{"formula": "orthorhombic Mg2MoO5", "sg": "No. 63", "xc": "SevenNet-0 (machine-learned potential)", "V/N [Å³ per atom]": 12.4}
{"formula": "Ni4Ag", "sg": "R-3m", "xc": "WC", "magnetic moment [μ_B/atom]": 0.48}
{"formula": "rhombohedral TiAu3", "sg": "No. 166", "xc": "DFT (PBEsol)", "V/N [Å³ per atom]": 17.0}
{"formula": "tetragonal Fe2IrAl3", "sg": "No. 123", "xc": "DFT (PBEsol)", "V/N [Å³ per atom]": 12.1}
{"formula": "rhombohedral In6GaPAs6", "sg": "No. 160", "xc": "r2SCAN meta-GGA", "remark": "doubtful: the gap is so narrow that the bands may be crossed or inverted", "calculated bandgap energy [eV]": 0.02}
{"formula": "Ag2CdSiSe3Te", "sg": "Cm", "xc": "r2SCAN meta-GGA", "V/N [Å³ per atom]": 27.1}
{"formula": "cubic TaAlCu4", "sg": "No. 216", "xc": "DFT (PBEsol)", "Poisson's ratio (Voigt–Reuss–Hill average)": 0.354, "longitudinal wave speed c_L in a polycrystal [km s⁻¹]": 5.034, "aggregate shear-wave velocity V_S [km s⁻¹]": 2.391, "Debye temperature from elastic wave velocities [K]": 341.0}
{"formula": "tetragonal Ti4O5", "sg": "No. 87", "xc": "HISS", "calculated bandgap energy [eV]": 0.00}